Simulation summary

TiN (100), bare, (1-ethyl-1,4-cyclohexadiene)(ethylbenzene)ruthenium adsorbed on a full inhibitor layer of bis(dimethylamino)dimethylsilane (bound by SiMe2(NMe2)2 → SiC4H12N* + C2H6N*; 1.1 per nm²), less one molecule per cell,, simulation cell cross-section 1.78 nm² by r2SCAN+rVV10 -> d$_{min}$(C_molecule–Ti_surface) 2.45 angstrom, d$_{min}$(H_molecule–Ti_surface) 1.90 angstrom, d$_{min}$(Ru_molecule–N_surface) 2.09 angstrom, height of the precursor's Ru relative to the undisturbed layer's topmost non-H atom -0.9 angstrom, net molecular charge in the adsorbed state (Bader partitioning) -0.65 e